1. amorphous InGaZnO4 (cooled at 3 K/ps), O atom (of a hydroxyl; neighbours Zn at 2.10 Å (which has 4 O), In at 2.17 Å (5 O), In at 2.65 Å (6 O); H at 0.974 Å; 0.97 Å from the defect) at interstitial H (charge +1; as a hydroxyl; nearest metals Ga at 2.4 Å, Zn at 2.5 Å, In at 2.6 Å, In at 3.1 Å and Zn at 3.1 Å), 1 eV broadening, energy scale calibrated to ZnO's measured peak: r2SCAN with a full core hole (remark: not checked against measurements; a learned potential made the glass) absolute height of the 1st of 3 peaks in the oxygen K-edge absorption spectrum 1.29 Mb, X-ray absorption cross-section σ at the 2nd of 3 O K-edge peaks 1.02 Mb, O K-edge XANES intensity at the top of peak 3 of 3 (as a cross section) 0.42 Mb
2. In-Ga-O in the amorphous phase (In:Ga at. ratio 1:2), O atom (of a hydroxyl; neighbours In at 2.22 Å (which has 6 O), In at 2.24 Å (7 O), In at 2.35 Å (6 O); H at 0.984 Å; 0.98 Å from the defect) at interstitial H (charge +1; as a hydroxyl; nearest metals Ga at 2.4 Å, In at 2.6 Å, In at 2.7 Å, In at 2.9 Å and Ga at 3.1 Å), smeared by 1 eV, energy axis anchored to the peak position measured for ZnO: LAK with a full core hole on r2SCAN geometries (remark: not checked against measurements; a learned potential made the glass) absolute height of the 1st of 3 peaks in the oxygen K-edge absorption spectrum 1.21 Mb, X-ray absorption cross-section σ at the 2nd of 3 O K-edge peaks 1.17 Mb, O K-edge XANES intensity at the top of peak 3 of 3 (as a cross section) 0.44 Mb
3. Ga-Zn-O in the amorphous phase (Ga:Zn at. ratio 5:1), O atom (of a hydroxyl; neighbours Ga at 1.89 Å (which has 4 O), Ga at 1.94 Å (4 O); H at 0.968 Å; 0.97 Å from the defect) at interstitial H (charge +1; as a hydroxyl; nearest metals Ga at 2.5 Å, Ga at 2.6 Å, Ga at 3.1 Å, Ga at 3.4 Å and Ga at 3.5 Å), smeared by 1 eV, energy axis anchored to the peak position measured for ZnO: LAK with a full core hole on r2SCAN geometries (remark: not checked against measurements; a learned potential made the glass) absolute height of the 1st of 4 peaks in the oxygen K-edge absorption spectrum 2.18 Mb, X-ray absorption cross-section σ at the 2nd of 4 O K-edge peaks 0.64 Mb, O K-edge XANES intensity at the top of peak 3 of 4 (as a cross section) 0.54 Mb, maximum cross-section of the 4th of 4 peaks in the O K-edge absorption spectrum 0.42 Mb
4. amorphous In-Ga-Zn oxide (In:Ga:Zn = 1:4:1), O atom (of a hydroxyl; neighbours Ga at 1.87 Å (which has 4 O), In at 2.25 Å (6 O); H at 0.971 Å; 0.97 Å from the defect) at interstitial H (charge +1; as a hydroxyl; nearest metals Ga at 2.3 Å, In at 2.8 Å, Ga at 3.0 Å, Zn at 3.1 Å and Ga at 3.2 Å), 1 eV broadening, energy scale calibrated to ZnO's measured peak: LAK with a full core hole on r2SCAN geometries (remark: not checked against measurements; a learned potential made the glass; includes a lasting rearrangement of the glass) absolute height of the 1st of 2 peaks in the oxygen K-edge absorption spectrum 1.64 Mb, X-ray absorption cross-section σ at the 2nd of 2 O K-edge peaks 1.04 Mb